Calculated properties

Compound	Symmetry	Functional	Net moment [μB per atom]	experiment
rhombohedral Y2CrN	R-3m, No. 166	HSE	0.8	-
2H-VTe2	P6_3/mmc, No. 194	r²SCAN+rVV10	0.3	-
trigonal KFeO6Cl	P312, No. 149	GGA-PBEsol	0.2	-
tetragonal SrRuO3	I4/mcm, No. 140	mBEEF	0.4	SrRuO3 (perovskite): saturation moment per atom = 0.32 μB (approximate, ground state)